Crystal; Space group; Case; Functional; Electron affinity χ [eV]
HfZrS4; -; sheet; HSE06 hybrid DFT; 5.00
Zn2MgO3; P3m1, No. 156; (11-20)-oriented surface, slab thickness = 9.8 Å; DFT (PBE); 4.04
InScO3; C2/m; (100) surface, 5.8 Å film; vdW-DF-C09; 4.21
ordered PbS0.5Se0.25Te0.25; C2/m, No. 12; (100)-oriented surface, slab thickness = 21.1 Å; revTPSS; 4.51